Computed values

Formula, System, Theory, Remark, Result
gas-phase conversion of RuF5 to RuClF4 via protonolysis by HCl with release of HF, -, r2SCAN-D4//ωB97X-D3(BJ), the same calculation in ωB97M-V missed its lab check on transition metals' reaction enthalpies, ΔH_rxn at 298 K -55.0 kJ mol⁻¹
gas-phase ligand exchange Pt(CH3)2(cod) + SiH2I2 → Pt(CH3)(cod)I + SiH2ICH3, "cod: 1,5-cyclooctadiene", PW6B95-D3(BJ)//ωB97X-D3(BJ), not checked against measurements, ΔH_rxn at 298 K -85.5 kJ mol⁻¹
the gas-phase abstraction GeCl2 + GeH3 → GeCl + GeH3Cl, -, PW6B95-D3(BJ)//ωB97X-D3(BJ), -, ΔH_rxn at 298 K 0.9 kJ mol⁻¹
gas-phase silylation W((CH3)3CN)2(N(CH3)2)2 + Si2H6 → W((CH3)3CN)2(N(CH3)2)(SiH3) + SiH3N(CH3)2, -, r2SCAN-D4//ωB97X-D3(BJ), not checked against measurements, ΔH_rxn at 298 K 3.4 kJ mol⁻¹
the gas-phase protolysis Ti(OH)Br3 + H2O → Ti(OH)2Br2 + HBr, -, PW6B95-D3(BJ)//ωB97X-D3(BJ), the same calculation in ωB97M-V missed its lab check on transition metals' reaction enthalpies, ΔH_rxn at 298 K 17.4 kJ mol⁻¹
the gas-phase reaction CH2CCHNH2 → CH2CCH + NH2, -, optB88-vdW//PBE0-D3(BJ), not checked against measurements, enthalpy of reaction at 298 K 322.9 kJ mol⁻¹
gas-phase insertion pathway from RhCl3 + SiF2 to Rh(SiClF2)Cl2, -, CCSD(T)//ωB97X-D3(BJ), the same calculation in ωB97M-V missed its lab check on transition metals' reaction enthalpies; a ground state's spin is unsure; a large T1 diagnostic, ΔH_rxn at 298 K -311.6 kJ mol⁻¹
gas-phase abstraction from Ti(CH3)Cl3 by atomic hydrogen to form Ti(CH2)Cl3 and H2, -, PW6B95-D3(BJ)//ωB97X-D3(BJ), the same calculation in ωB97M-V missed its lab check on transition metals' reaction enthalpies, ΔH_rxn at 298 K -19.1 kJ mol⁻¹